We ran HSE06 hybrid DFT on Na₃TmY₂S₆ (C2/m) (remark: 4f levels left out) and found that its theoretical least direct gap is 3.65 eV. When ordered La₂Mg₀.₅Zn₀.₅ (P4/mmm) is calculated with r2SCAN meta-GGA, the colour CIELAB (L*) is 85, the colour CIELAB (a*) is -1, the colour CIELAB (b*) is 2 and the colour CIELAB (C*) is 3.